Computed values

monoclinic HfSnZrSe5Te in Cm, no. 8; HSE06+D3(BJ) (remark: doubtful: it includes the strain energy of another functional's geometry); excess enthalpy over a mechanical mixture of Cm Hf2ZrSe5Te and Cm Sn2ZrSe5Te 21.67 meV per atom